DFT (r2SCAN) gives a substitutional Ge dopant neighboring a substitutional O dopant in cubic diamond (C) (q = -2) (remark: such values missed their lab check) an initial-state shift in C 1s core-electron binding energy (ΔCEBE) from its perfect-crystal value, for a single atom 1.9 Å from the defect center of -1.62 eV, a C 1s ΔBE (initial state, defective minus perfect crystal, 2-atom average at 2.0 Å from the defect center) of -4.20 eV, a C 1s ΔBE (initial state, defective minus perfect crystal, 2-atom average at 2.3 Å from the defect center) of -2.92 eV, a C 1s ΔBE (initial state, defective minus perfect crystal, 2-atom average at 2.5 Å from the defect center) of -1.76 eV, an initial-state ΔE<sub>B</sub>(C 1s), defective minus perfect crystal, for a single atom 2.6 Å from the defect centre (lower signed value of 2 site types there) of -2.91 eV and an initial-state chemical shift of the carbon 1s binding energy, referenced to the perfect lattice, for the atom with the higher value of 2 distinct kinds lying 2.6 Å from the centre of the defect of -1.80 eV.
DFT (r2SCAN) predicts that the O interstitial neighboring the O interstitial in 4H-SiC (4H polytype, charge state -2) (remark: such values missed their lab check) has an initial-state shift in C 1s core-electron binding energy (ΔCEBE) from its perfect-crystal value, for a single atom 1.6 Å from the defect center of -0.27 eV, a C 1s ΔBE (initial state, defective minus perfect crystal, 2-atom average at 2.4 Å from the defect center) of -1.36 eV, an initial-state shift in C 1s core-electron binding energy (ΔCEBE) from its perfect-crystal value, for a single atom 2.8 Å from the defect center of -1.41 eV, a C 1s ΔBE (initial state, defective minus perfect crystal, 2-atom average at 3.0 Å from the defect center) of -1.25 eV, an initial-state shift in C 1s core-electron binding energy (ΔCEBE) from its perfect-crystal value, for a single atom 3.5 Å from the defect center of -1.12 eV and an initial-state shift in C 1s core-electron binding energy (ΔCEBE) from its perfect-crystal value, for a single atom 3.8 Å from the defect center of -0.87 eV.